r²SCAN+rVV10 run on FE PbZr0.5Ti0.5O3 (tetragonal, P4mm, (001) orientation) contacted on both sides by TiN(001) electrodes shorted together, 16 cation planes thick, ending in (Zr,Ti)O2 below and PbO above, ordered alloy, rock-salt TiN strained to fit the film, abrupt single-domain model, at the top electrode (remark: this method missed its lab check; the electrode is strained by up to 5.5%; sensitive to spin; carriers spilled into the film in r2SCAN+rVV10, so barriers and fields reflect a pinned band edge, not the interface; includes any change in the interface's bonding) finished: effective screening length = -0.020 Å